Computed values

Calculations on the hafnium titanium vanadium nitride Hf3TiVN5 (Imm2) (uniaxial [010] strain of +1%) with PBE (remark: doubtful) yield a cell parameter a of 3.127 Å, a b lattice parameter of 4.468 Å, a c of 15.57 Å, a theoretical density of 10.75 g/cm³, an avg. NN distance r_NN of 2.190 Å and a shortest Hf nearest-neighbour distance of 2.178 Å.
Calculations on the strontium bismuth tantalum oxide Sr2BiTaO6 (Pmm2) with r2SCAN+rVV10 yield a theoretical density of 6.667 g/cm³, an avg. NN distance r_NN of 2.089 Å, a cell parameter a of 3.966 Å, a b lattice parameter of 7.723 Å, a c of 5.376 Å and a Sr-site bond length averaged over the 6 nearest neighbours of 2.679 Å.